Q: What does HSE06 (relaxed in HSE06) give for an O vacancy holding one H in amorphous In-Ti oxide (In:Ti = 5:1) (mean value over the sites) (remark: a learned potential made the glass; not checked against measurements; the RPA puts such levels lower in energy; single trapped electrons weren't searched, and may be lower in hybrids; some of its traps are shallow in r2SCAN, and may ionise in a larger cell; leaves out sites that trap nothing; at some sites another trap is over 1 eV lower)?
A: The transition level below conduction band (+1/-1) is -0.72 eV and the transition level below conduction band (+1/-1, after any downhill hop at each charge) is -0.82 eV.

Q: What does DD-PBE0 give for F on O's site in amorphous In-Ga-Zn oxide (In:Ga:Zn = 1:3:2) (at an O site originally bonded to Ga at 1.89 Å, Zn at 1.99 Å, Zn at 1.99 Å, Zn at 2.00 Å) (remark: a learned potential made the glass; not checked against measurements; one site in one model; one of its charges may have a lower form; the ion has left its site, so it's more like an interstitial near a neutral vacancy; includes a lasting rearrangement of the glass)?
A: The transition level below conduction band (+1/-1) is -0.28 eV.

Task: estimate the HSE06 result for H interstitial in amorphous In-Hf-O (In:Hf = 5:1) (155-atom supercell, sample 5) (remark: a learned potential made the glass; not checked against measurements; the RPA puts such levels lower in energy).
Answer: transition level below conduction band (+1/-1, between each charge's most stable site, counting only the hydride at -1) -0.86 eV and transition level below conduction band (+1/-1, between each charge's most stable site) -0.62 eV

Task: estimate the DD-PBE0 result for an O vacancy in amorphous In-Zn oxide (In:Zn = 1:2) (mean over samples) (remark: a learned potential made the glass; not checked against measurements; some of its traps are shallow in r2SCAN, and may ionise in a larger cell).
Answer: transition level below conduction band (+2/0, between each charge's most stable site) -0.13 eV

Task: estimate the HSE06 (relaxed in HSE06) result for an O vacancy holding one H in amorphous In-Sb oxide (In:Sb = 5:1) (mean over sites) (remark: a learned potential made the glass; not checked against measurements; the RPA puts such levels lower in energy; some of its traps are shallow in r2SCAN, and may ionise in a larger cell).
Answer: transition level below conduction band (+1/-1) -0.75 eV and transition level below conduction band (+1/-1, after any downhill hop at each charge) -1.10 eV

Task: estimate the HSE06 result for V_O in low-density a-InGaZnO₄ (5.24 g/cm³) (168-atom supercell, sample 6) (remark: a learned potential made the glass; not checked against measurements; the RPA puts such levels lower in energy).
Answer: transition level below conduction band (+2/0, between each charge's most stable site) 0.10 eV

Q: What does HSE06 (relaxed in HSE06) give for the molecular O₂ interstitial defect in amorphous InZnO (In/Zn = 1/1) (at a void-side site where it stays a triplet O₂ at charge 0, held by an O–In bond of 2.58 Å and an O–Zn bond of 2.19 Å) (remark: a learned potential made the glass; not checked against measurements, and a related check on crystals missed; one site in one model; includes a lasting rearrangement of the glass)?
A: The transition level below conduction band (-1/-2) is 0.05 eV.

Task: estimate the HISS result for an interstitial O2 molecule in amorphous In-Ga-Zn oxide (In:Ga:Zn = 4:2:3) (at a site beside a void where it rests at charge 0 as a triplet O2 molecule, with O bonded to Zn at 2.32 Å, Zn at 2.37 Å, and O bonded to Zn at 2.23 Å) (remark: a learned potential made the glass; not checked against measurements, and a related check on crystals missed; one site in one model; includes a lasting rearrangement of the glass).
Answer: transition level below conduction band (-1/-2) 0.64 eV

Task: estimate the DD-PBE0 result for O interstitial in amorphous Ga-Zn-O (Ga:Zn = 1:2) (site hosting a peroxide anion at net defect charge 0, cation–O distances 1.89 Å (Ga) and 1.98 Å (Zn) for one atom, 1.96 and 1.98 Å (both Zn) for the other) (remark: a learned potential made the glass; not checked against measurements, and a related check on crystals missed; one site in one model; includes a lasting rearrangement of the glass).
Answer: transition level below conduction band (0/-2) 2.01 eV

Q: What does HISS give for Cl on O's site in amorphous In-Ga oxide (In:Ga = 3:1) (at an O site originally bonded to In at 2.15 Å, In at 2.16 Å, In at 2.17 Å, In at 2.21 Å) (remark: a learned potential made the glass; not checked against measurements; one site in one model; one of its charges may have a lower form; includes a lasting rearrangement of the glass)?
A: The transition level below conduction band (+1/-1) is -0.93 eV.

Task: estimate the HSE06 result for interstitial O in amorphous In-Ga-Zn oxide (In:Ga:Zn = 4:1:1) (at a site where it rests at charge 0 as a peroxide ion, with O bonded to Zn at 2.08 Å, In at 2.16 Å, and O bonded to In at 2.18 Å, In at 2.31 Å, Zn at 2.36 Å) (remark: a learned potential made the glass; not checked against measurements, and a related check on crystals missed; the RPA puts such levels lower in energy; one site in one model).
Answer: transition level below conduction band (0/-2) 0.56 eV

Q: What does HSE06 (relaxed in HSE06) give for an O vacancy occupied by a single H atom in amorphous In-Ga-Sn-O (In:Ga:Sn = 1:1:1) (mean value over the sites) (remark: a learned potential made the glass; not checked against measurements; the RPA puts such levels lower in energy; some of its traps are shallow in r2SCAN, and may ionise in a larger cell; at some sites another trap is over 1 eV lower)?
A: The transition level below conduction band (+1/-1) is -0.68 eV and the transition level below conduction band (+1/-1, after any downhill hop at each charge) is -0.82 eV.

Task: estimate the HISS result for nitrogen substituting for oxygen in amorphous gallium zinc oxide with Ga:Zn = 1:1 (in place of an O atom that had three Ga nearest neighbors at 1.85, 1.86 and 1.87 Å) (remark: a learned potential made the glass; not checked against measurements, and a related check on crystals missed; a single hole may be bound too weakly; one site in one model).
Answer: transition level below conduction band (+1/0) 2.09 eV, transition level below conduction band (0/-1) 1.55 eV, transition level above valence band (+1/0) 1.98 eV and transition level above valence band (0/-1) 2.52 eV

Task: estimate the HSE06 result for an O vacancy occupied by a single H atom in amorphous In-Ga-Sn-O (In:Ga:Sn = 4:1:1) (mean value over the sites) (remark: a learned potential made the glass; not checked against measurements; the RPA puts such levels lower in energy; some of its traps are shallow in r2SCAN, and may ionise in a larger cell; leaves out sites that trap nothing; at some sites another trap is over 1 eV lower).
Answer: transition level below conduction band (+1/-1) -0.92 eV and transition level below conduction band (+1/-1, after any downhill hop at each charge) -1.14 eV

Task: estimate the HISS result for O_i in a-In-Ga-Zn-O (In:Ga:Zn = 1:3:6) (at the position where it settles into a peroxide moiety at charge 0, one O threefold coordinated by Zn at 1.92, 1.95 and 2.24 Å, the other twofold at 1.98 and 2.10 Å) (remark: a learned potential made the glass; not checked against measurements, and a related check on crystals missed; a single hole may be bound too weakly; one site in one model; includes a lasting rearrangement of the glass).
Answer: transition level below conduction band (0/-1) 1.80 eV and transition level above valence band (0/-1) 1.97 eV

Task: estimate the DD-PBE0 result for Cl on O's site in amorphous In-Zn oxide (In:Zn = 5:1) (at an O site originally bonded to In at 2.04 Å, In at 2.07 Å, In at 2.11 Å) (remark: a learned potential made the glass; not checked against measurements; one site in one model; one of its charges may have a lower form; it settled at another place or with other bonds).
Answer: transition level below conduction band (+1/-1) -1.87 eV